Simulation summary

crystal & symmetry & system & functional & result \\
\hline
Ti$_4$CrN$_4$ (titanium chromium nitride) & I4/m, tetragonal & +3.6% biaxial strain in the (001) plane & PBEsol & density of states within about 0.2 eV of the Fermi level 0.523 states/eV per atom; spin polarisation near the Fermi level -26.04 %; largest spin moment on one atom 1.459 μB; energy relative to the unstrained cell 39.77 meV/atom; mean in-plane stress, positive in tension 13.92 GPa \\
ScZr2Ag3Al3 & Amm2 & - & PBEsol+SOC & density of states within about 0.2 eV of the Fermi level 0.546 states/eV per atom \\
Pt$_2$In intermetallic & P6$_3$/mmc, hexagonal & - & r²SCAN & density of states within about 0.2 eV of the Fermi level 0.262 states/eV per atom \\
ordered BaCuP$_{0.5}$As$_{0.5}$ & P$\bar{6}$m2, hexagonal & -1.5% biaxial strain in the (10-10) plane & r²SCAN & density of states within about 0.2 eV of the Fermi level 0.083 states/eV per atom; energy relative to the unstrained cell 4.675 meV/atom; mean in-plane stress, positive in tension -2.036 GPa \\
VPd$_3$ intermetallic & Pm$\bar{3}$m, cubic & -1% biaxial strain in the (001) plane & PBEsol+SOC & density of states within about 0.2 eV of the Fermi level 1.193 states/eV per atom; largest spin moment on one atom 1.337 μB; largest orbital moment on one atom, in size 0.025 μB \\
Zr$_4$P$_3$O & Cmmm, orthorhombic & +3.6% shear strain between [001] and [010] & rev-vdW-DF2 & density of states within about 0.2 eV of the Fermi level 0.542 states/eV per atom \\
NbS2 & P-6m2 & at 1 GPa & TM & density of states within about 0.2 eV of the Fermi level 0.887 states/eV per atom; mean Fermi velocity 2.375 10⁵ m/s \\
HfPd$_7$ intermetallic & Fm$\bar{3}$m, cubic & at 3 GPa & HSE06 & density of states within about 0.2 eV of the Fermi level 0.342 states/eV per atom \\
Au$_4$Li$_4$Ge (gold lithium germanide) & I4/mmm, tetragonal & - & LDA & density of states within about 0.2 eV of the Fermi level 0.301 states/eV per atom \\
Sc4ZrFe5 & P4/mmm & at 2 GPa & HSEsol & density of states within about 0.2 eV of the Fermi level 0.591 states/eV per atom; spin polarisation near the Fermi level -26.95 %; largest spin moment on one atom 2.519 μB \\
CoNiAl$_2$ intermetallic & Pmma, orthorhombic & +2% biaxial strain in the (010) plane & PBEsol & density of states within about 0.2 eV of the Fermi level 0.507 states/eV per atom; energy relative to the unstrained cell 6.896 meV/atom; mean in-plane stress, positive in tension 5.347 GPa \\
VAu7 & I4/mmm & on the lattice of VPd7 & WC & density of states within about 0.2 eV of the Fermi level 0.541 states/eV per atom; spin polarisation near the Fermi level 48.75 %; largest spin moment on one atom 2.086 μB \\
zeta-V$_4$C$_3$ & - & - & vdW-DF-cx & density of states within about 0.2 eV of the Fermi level 0.481 states/eV per atom \\
Mn2NiIn3 & P4/mmm & - & PBEsol+SOC & density of states within about 0.2 eV of the Fermi level 0.674 states/eV per atom; largest spin moment on one atom 3.312 μB; largest orbital moment on one atom, in size 0.021 μB \\
C49 HfGe$_2$ & - & +2% uniaxial strain along [001] & WC & density of states within about 0.2 eV of the Fermi level 0.284 states/eV per atom \\
ordered Co$_2$AlSi$_{1.5}$Ge$_{0.5}$ & Cm, monoclinic & - & LDA & density of states within about 0.2 eV of the Fermi level 0.303 states/eV per atom \\